First-principles data

## hexagonal La2O3 in P-3m1, Si on La's site next to interstitial H, charge -2, C1 symmetry, local vibrational mode: the 2nd highest of 5
r²SCAN results
remark: the structure may be metastable in r2SCAN
fraction of the mode's kinetic energy localized on the defect's H atom: 0.92
mode kinetic energy fraction on O at 1.71 Å from the defect's Si: 0.02
angle of the mode eigenvector to the crystallographic c axis at the defect's hydrogen atom: 69 deg

## ordered Hf0.5Zr0.5O2 in Pc, W-for-Hf substitution paired with an O interstitial, polar orthorhombic phase, Hf and Zr in alternate (001) planes, charge +2, at a 3-fold site of O, C1 symmetry, local vibrational mode: the only one, mainly a stretch of O-O
r²SCAN results
fractional contribution to the kinetic energy of the mode from one oxygen atom located 1.44 Å from the defect oxygen: 0.56
fraction of the mode's kinetic energy localized on the defect's O atom: 0.41

## GaN, Al-for-Ga substitution paired with a N interstitial, charge +3, C3v symmetry, local vibrational mode: the 6th highest of 6, shared by the defect's Al and N, 2-fold degenerate, in a phonon gap
r²SCAN results
fraction of the mode's kinetic energy localized on the defect's Al atom: 0.45
fraction of the mode's kinetic energy localized on the defect's N atom: 0.17
fractional contribution to the mode's kinetic energy from the largest contributor of 3 nitrogen atoms 1.86 Å from the defect's aluminum: 0.05
fraction of the mode's kinetic energy on an N atom 1.86 Å from the defect's Al (2nd largest fraction among 3 such atoms): 0.05
fraction of the mode's kinetic energy on an N atom 1.86 Å from the defect's Al (3rd largest fraction among 3 such atoms): 0.05
fractional contribution to the kinetic energy of the mode from one nitrogen atom located 1.12 Å from the defect nitrogen: 0.04

## C-type Y2O3, Zr-for-Y substitution paired with an O interstitial, charge -1, C1 symmetry, local vibrational mode: the 3rd highest of 3, mostly of atoms other than the defect's O
r²SCAN results
remark: may lie within the host's longitudinal optical band
fractional contribution to the kinetic energy of the mode from one oxygen atom located 2.64 Å from the defect oxygen: 0.14
fractional contribution to the kinetic energy of the mode from one oxygen atom located 2.50 Å from the defect oxygen: 0.10
kinetic energy distribution (KED) fraction for one oxygen atom in the vicinity of the defect: 0.07
fractional contribution to the kinetic energy of the mode from one oxygen atom located 2.53 Å from the defect oxygen: 0.04
fractional contribution to the kinetic energy of the mode from one oxygen atom located 2.58 Å from the defect oxygen: 0.04
fractional contribution to the kinetic energy of the mode from one oxygen atom located 2.71 Å from the defect oxygen: 0.04

## ZnO, Li-for-Zn substitution paired with an interstitial Li atom, charge 0, Cs symmetry, local vibrational mode: the 4th highest of 8, in a phonon gap
r²SCAN results
remark: the structure may be metastable in r2SCAN
4th highest kinetic energy distribution (KED) fraction among the 4 zinc atoms 2.56 Å from the defect's lithium: 0.03
displacement angle θ from the c axis (defect Li with the longer nearest-O distance): 89 deg

## InP, P interstitial, charge +1, Cs symmetry, local vibrational mode: the 7th highest of 7 found about its light atoms, in a phonon gap
r²SCAN results
fraction of the mode's kinetic energy localized on the defect's P atom: 0.52
mode KE fraction on P at 2.23 Å from the defect P (maximum over 2 such atoms): 0.10
fraction of the mode's kinetic energy on a P atom 2.23 Å from the defect P (smaller fraction of 2 such atoms): 0.09
fractional contribution of a nearby indium atom to the kinetic energy of the mode (greater of 2 such contributions): 0.08
fraction of the mode's kinetic energy on a nearby In atom (smaller contribution of 2 such atoms): 0.07
angle between ⟨111⟩ and the displacement of the defect P atom: 17 deg

## monoclinic HfO2 in P21/c, Mg on Hf's site next to S on O's site, charge +4, at a 3-fold site of O, C1 symmetry, local vibrational mode: the highest of 2
r²SCAN results
fraction of the mode's kinetic energy localized on the defect's S atom: 0.37
mode kinetic energy fraction on O at 1.52 Å from the defect S atom (higher value of 2 such neighbors): 0.34
proportion of the vibrational mode's kinetic energy carried by an O neighbour 1.52 Å away from the S of the defect (lesser share of 2 such neighbours): 0.26

## MgO in Fm-3m, B on Mg's site next to Sc on Mg's site, charge +1, Cs symmetry, local vibrational mode: the 3rd highest of 3
r²SCAN results
fraction of the mode's kinetic energy localized on the defect's B atom: 0.56
mode kinetic energy fraction on O at 1.55 Å from the defect's B: 0.10
mode kinetic energy fraction on O at 1.54 Å from the defect B atom (higher value of 2 such neighbors): 0.05
proportion of the vibrational mode's kinetic energy carried by an O neighbour 1.54 Å away from the B of the defect (lesser share of 2 such neighbours): 0.04
mode KE fraction on one Mg (2.54 Å from defect B): 0.02
mode KE fraction on one Mg (2.53 Å from defect B): 0.02

## zircon-type ZrSiO4, P-for-Si substitution paired with a Si vacancy defect, charge 0, Cs symmetry, local vibrational mode: the 2nd highest of 2
r²SCAN results
remark: may lie within the host's longitudinal optical band
fraction of the mode's kinetic energy localized on the defect's P atom: 0.27
mode kinetic energy fraction on O at 1.53 Å from the defect P atom (higher value of 2 such neighbors): 0.14
proportion of the vibrational mode's kinetic energy carried by an O neighbour 1.53 Å away from the P of the defect (lesser share of 2 such neighbours): 0.14
mode kinetic energy fraction on O at 1.55 Å from the defect P atom (higher value of 2 such neighbors): 0.07
proportion of the vibrational mode's kinetic energy carried by an O neighbour 1.55 Å away from the P of the defect (lesser share of 2 such neighbours): 0.05
angle of the mode eigenvector to the crystallographic c axis at the defect's phosphorus atom: 3 deg

## GaAs, interstitial N atom, charge +1, Cs symmetry, local vibrational mode: the 2nd highest of 3
r²SCAN results
remark: the structure may be metastable in r2SCAN
fraction of the mode's kinetic energy localized on the defect's N atom: 0.90
mode kinetic energy fraction on As at 1.90 Å from the defect N atom (higher value of 2 such neighbors): 0.05
proportion of the vibrational mode's kinetic energy carried by an As neighbour 1.90 Å away from the N of the defect (lesser share of 2 such neighbours): 0.05
angle between ⟨110⟩ and the displacement of the defect N atom: 0 deg

## CdTe, Cl-for-Te substitution paired with a P-for-Te substitution, charge 0, Cs symmetry, local vibrational mode: the 2nd highest of 4
r²SCAN results
fraction of the mode's kinetic energy localized on the defect's P atom: 0.88
squared amplitude of the normalised mass-weighted eigenvector on a Cd atom 2.51 Å from the defect P, larger of 2 such values: 0.06
squared amplitude of the normalised mass-weighted eigenvector on a Cd atom 2.51 Å from the defect P, smaller of 2 such values: 0.06
angle between ⟨110⟩ and the displacement of the defect P atom: 0 deg

## tungstenite (WS2) in P6_3/mmc, N-for-S substitution paired with an interstitial H atom, 2H polytype, at the measured lattice, charge 0, C3v symmetry, local vibrational mode: the 4th highest of 4, 2-fold degenerate
r²SCAN results
fraction of the mode's kinetic energy localized on the defect's N atom: 0.84
fraction of the mode's kinetic energy localized on the defect's H atom: 0.11

## 2H-WSe2, N-for-Se substitution paired with an O-for-Se substitution, 2H polytype, at the measured lattice, charge -1, C3v symmetry, local vibrational mode: the 3rd highest of 5, shared by the defect's N and O
r²SCAN results
fraction of the mode's kinetic energy localized on the defect's O atom: 0.56
fraction of the mode's kinetic energy localized on the defect's N atom: 0.36
fraction of the mode's kinetic energy on a W atom 2.02 Å from the defect's N atom (largest fraction among 3 such atoms): 0.03
2nd largest fractional contribution to the mode kinetic energy among the 3 W neighbours 2.02 Å away from the N of the defect: 0.03
3rd highest kinetic energy distribution (KED) fraction among the 3 tungsten atoms 2.02 Å from the defect's nitrogen: 0.03
angle of the mode eigenvector to the crystallographic c axis at the defect's oxygen atom: 0 deg

## α-quartz GeO2, Si-for-Ge substitution paired with a Si-for-Ge substitution, charge 0, C1 symmetry, local vibrational mode: the 11th highest of 16, in a phonon gap
r²SCAN results
remark: may lie within the host's longitudinal optical band
mode kinetic energy fraction on O at 1.63 Å from the defect Si atom (higher value of 2 such neighbors): 0.03
proportion of the vibrational mode's kinetic energy carried by an O neighbour 1.63 Å away from the Si of the defect (lesser share of 2 such neighbours): 0.02
inclination to the c axis of the motion of one atom of the defect's silicon pair: 72 deg

## cubic BAs in F-43m, As on B's site next to interstitial H, charge +1, C3v symmetry, local vibrational mode: the 2nd highest of 2, a bend or wag of H across its bond to As, 2-fold degenerate
r²SCAN results
remark: the cell may be too small
fraction of the mode's kinetic energy localized on the defect's H atom: 0.96

## GaP, O-for-P substitution paired with an O-for-P substitution, charge +2, C2v symmetry, local vibrational mode: the highest of 6 found about its light atoms, shared by the defect's O and O
r²SCAN results
proportion of the vibrational mode's kinetic energy carried by the other atom of the defect's O pair: 0.44
kinetic energy distribution (KED) fraction for one of the two O atoms in the defect: 0.44
mode KE fraction on one Ga (1.99 Å from defect O): 0.03
angle of the mode eigenvector to a ⟨111⟩ axis at the second of the defect's two oxygen atoms: 13 deg